crystal  space group  functional  result
Ta-Pd-Pt compound TaPd4Pt  C2/m  r2SCAN  Pd–Pd nearest-neighbor distance 2.74 Å; nearest-neighbour bond length d(Ta–Pd) 2.76 Å; nearest-neighbour bond length d(Ta–Pt) 2.77 Å
Ba4SbTeI2  P2/m  r²SCAN+rVV10  nearest-neighbour bond length d(Ba–Sb) 3.38 Å; nearest-neighbour bond length d(Ba–Te) 3.45 Å; nearest-neighbour bond length d(Ba–I) 3.59 Å
Cu2AuBr8 (copper gold bromide)  C2/m  r²SCAN+U+rVV10  nearest-neighbour bond length d(Cu–Br) 2.32 Å; nearest-neighbour bond length d(Au–Br) 2.47 Å
Ba-Pt-Cu compound Ba3Pt2Cu  Pnma  r2SCAN  nearest-neighbour bond length d(Pt–Cu) 2.60 Å; nearest-neighbour bond length d(Ba–Pt) 3.17 Å; nearest-neighbour bond length d(Ba–Cu) 3.23 Å